Computed values

At the HSE06 hybrid DFT level, tetragonal Au2In (space group I4/mcm) shows a calculated energy band gap of 0.00 eV.
At the HSE06 hybrid DFT level, cubic lead diselenide (space group Pa-3) shows a calculated energy band gap of 0.90 eV.
At the GGA-PBEsol level, the tetragonal Cu2ZnCl4 (101) surface (space group I-42m) (4.7 Å thick) shows a calculated energy band gap of 2.20 eV.
According to HSE06 hybrid DFT, a slab model of the (110) surface of Y4PtIn3 (approximately 10 Å thick, indexed in the ordered unit cell, with Sc on the outermost Y sites) has a calculated energy band gap of 0.00 eV.